According to DFT-HSE06, B on Ga's site next to a vacancy of Ga in wurtzite GaN [P63mc] (in its lowest form at each charge) (remark: the spin is unsure; not checked against measurements) has an ε(0/-1) − E_VBM at ΔV/V = +1.5% (hydrostatic) of 1.421 eV, a (0/-1) charge transition level above the VBM at +2% biaxial strain in the (001) plane of 1.361 eV and a (0/-1) charge transition level above the VBM at +1% strain under uniaxial stress along [100], most favorable defect orientation of 1.398 eV.